| formula | functional | remark | result |
|---|---|---|---|
| SrS(100)/Ca$_{3}$PN(100) stack | r2SCAN+rVV10 with HSE06 band edges | - | valence band lineup (SrS measured from Ca$_{3}$PN) -2.14 eV; conduction band lineup (SrS measured from Ca$_{3}$PN) -0.339 eV |
| Fe(110)–single-layer MoTe$_{2}$ interface | r2SCAN+rVV10 | - | work per unit area to rigidly separate the interface 1.46 J/m²; monolayer–substrate separation 2.46 Å; work function Φ of the contact 5.00 eV; vacuum level shift on adding the 2D layer -0.670 eV |
| BaO(100)/K$_{2}$Pt(111) stack | r2SCAN+rVV10 with HSE06 band edges | - | valence band lineup (BaO measured from K$_{2}$Pt) -0.472 eV; conduction band lineup (BaO measured from K$_{2}$Pt) 0.929 eV |
| film of Ni$_{2}$Si(100) on BaHBr(001) | r2SCAN+rVV10 | - | shortest interatomic distance across the interface 2.34 Å; interface dipole Δ 0.327 eV |
| C2/m Hf2Te(001) on Im-3m W(110) | r2SCAN+rVV10 | - | work of separation 2.56 J/m²; shortest interatomic distance across the interface 2.75 Å; junction contact potential -1.54 eV |
| Fm-3m Ni(100) on Fm-3m LiBr(100) | r2SCAN+rVV10 | - | shortest interatomic distance across the interface 2.61 Å; interface dipole Δ 1.71 eV |
| film of DyNiSb(110) on GaAs(110) | r2SCAN+rVV10 | - | work of separation 1.37 J/m²; shortest interatomic distance across the interface 2.39 Å; interface dipole Δ -0.946 eV |
| TlInSe$_{2}$(100)/Ba$_{2}$ZnN$_{2}$(110) stack | r2SCAN+rVV10 with HSE06 band edges | - | valence band lineup (TlInSe$_{2}$ measured from Ba$_{2}$ZnN$_{2}$) -0.818 eV; conduction band lineup (TlInSe$_{2}$ measured from Ba$_{2}$ZnN$_{2}$) -1.05 eV |
| Fm-3m NbN(100) on I-43d Th3P4(100) | r2SCAN+rVV10 | this method failed a lab check: work of separation | work of separation 1.30 J/m² |
| I41/amd Sn(110) on Pnma Ru4Si3(001) | r2SCAN+rVV10 | - | work of separation 2.37 J/m²; shortest interatomic distance across the interface 2.61 Å; junction contact potential -0.0288 eV |
| Pmc21 AlGaN2(100) [wurtzite (11-20)] on Cmcm Ta3N5(110) | r2SCAN+rVV10 | - | work of separation 1.98 J/m²; shortest interatomic distance across the interface 1.86 Å; interface dipole Δ 0.267 eV |
| AlInN$_{2}$(010) [wurtzite (10-10)]/BaCu$_{2}$Se$_{2}$(100) stack | r2SCAN+rVV10 with HSE06 band edges | - | valence band lineup (AlInN$_{2}$ measured from BaCu$_{2}$Se$_{2}$) -1.07 eV; conduction band lineup (AlInN$_{2}$ measured from BaCu$_{2}$Se$_{2}$) -0.241 eV |
| film of Sr$_{2}$Ge(010) on SnSe(100) (Pnma) | r2SCAN+rVV10 | - | work of separation 1.08 J/m²; shortest interatomic distance across the interface 2.66 Å; interface dipole Δ -1.04 eV |
| film of NiSi(111) on LaCuO$_{2}$(01-12) | r2SCAN+rVV10 | - | shortest interatomic distance across the interface 1.66 Å; interface dipole Δ 2.24 eV |
| P63/mmc Co(10-11) on I-42d CdSnAs2(110) | r2SCAN+rVV10 with HSE06 band edges | this method failed a lab check: a barrier's change between two metals on one substrate | Φ$_{Bn}$ -0.387 eV; Φ$_{Bp}$ 0.578 eV |
| Ta$_{4}$N$_{5}$(100) deposited on SrS(100), fit 2 | r2SCAN+rVV10 with HSE06 band edges | this method failed a lab check: a barrier's change between two metals on one substrate | Φ$_{Bn}$ 0.322 eV; Φ$_{Bp}$ 3.09 eV |
| Au(111) deposited on Ca$_{2}$Al$_{2}$O$_{5}$(010) | r2SCAN+rVV10 with HSE06 band edges | this method failed a lab check: a barrier's change between two metals on one substrate | Φ$_{Bn}$ 2.76 eV; Φ$_{Bp}$ 2.53 eV |
| Pm-3m VTc(100) on Pm-3m Ca3SnO(100) | r2SCAN+rVV10 | - | shortest interatomic distance across the interface 2.08 Å; interface dipole Δ 1.94 eV |
| I-42d MgSiAs2(101) on F-43m AlAs(110) | r2SCAN+rVV10 | - | work of separation 0.969 J/m²; shortest interatomic distance across the interface 2.36 Å; interface dipole Δ -0.0824 eV |
| Si0.6875Ge0.3125/Si0.34375Ge0.65625 on Si(001) | HSE06+SOC | - | conduction band lineup (Si$_{0.34375}$Ge$_{0.65625}$ measured from Si$_{0.6875}$Ge$_{0.3125}$) 0.135 eV; valence band lineup (Si$_{0.6875}$Ge$_{0.3125}$ measured from Si$_{0.34375}$Ge$_{0.65625}$) -0.362 eV; computed E$_{g}$(Si$_{0.6875}$Ge$_{0.3125}$) 0.896 eV; computed E$_{g}$(Si$_{0.34375}$Ge$_{0.65625}$) 0.668 eV |
| TiNBr/HfSe$_{3}$ heterobilayer | r2SCAN+rVV10 | unreliable, as it has next to no gap | interface binding energy 13.1 meV/Å^2; interlayer distance d 3.51 Å; interface dipole Δ -0.0189 eV |
| film of Nb$_{3}$Ge(110) on TmTl(110) | r2SCAN+rVV10 | - | work of separation 2.91 J/m²; shortest interatomic distance across the interface 2.87 Å; junction contact potential -0.186 eV |
| P63/mmc NiSb(0001) on I4/mmm BaO2(110), fit 3 | r2SCAN+rVV10 | this method failed a lab check: work of separation | work of separation 1.73 J/m² |
| W(110)–single-layer WSe$_{2}$ interface | r2SCAN+rVV10 | - | work per unit area to rigidly separate the interface 1.21 J/m²; monolayer–substrate separation 2.56 Å; work function Φ of the contact 4.96 eV; vacuum level shift on adding the 2D layer -0.779 eV |